r2SCAN gives Cr1 Ge2 La6 S14 [P1] an rms vibrational amplitude of lanthanum along a single axis at T = 0 K of 0.037 Å, an rms vibrational amplitude of chromium along a single axis at T = 0 K of 0.051 Å, an rms vibrational amplitude of germanium along a single axis at T = 0 K of 0.040 Å and an rms vibrational amplitude of sulfur along a single axis at T = 0 K of 0.053 Å.

r2SCAN+rVV10 predicts that Sn1 Te1 [Pnma] has an rms vibrational amplitude of tin along a single axis at T = 0 K of 0.048 Å and an rms vibrational amplitude of tellurium along a single axis at T = 0 K of 0.044 Å.

r2SCAN gives Cr1 Cu1 O3 S1 Sr2 [P4/nmm] an rms vibrational amplitude of strontium along a single axis at T = 0 K of 0.039 Å, an rms vibrational amplitude of copper along a single axis at T = 0 K of 0.056 Å, an rms vibrational amplitude of chromium along a single axis at T = 0 K of 0.037 Å, an rms vibrational amplitude of oxygen along a single axis at T = 0 K of 0.058 Å and an rms vibrational amplitude of sulfur along a single axis at T = 0 K of 0.051 Å.

r2SCAN predicts that C1 Cr2 Ga1 [P63/mmc] has an rms vibrational amplitude of chromium along a single axis at T = 0 K of 0.038 Å, an rms vibrational amplitude of gallium along a single axis at T = 0 K of 0.043 Å and an rms vibrational amplitude of carbon along a single axis at T = 0 K of 0.051 Å.